CO₂ (carbon dioxide) (No. 180) was studied in RPBE, where its computed smallest direct gap equals 6.288 eV.

Mg₄GeSiO₈ (No. 82) was studied in PBEsol, where its volume equals 11.6 Å³/atom.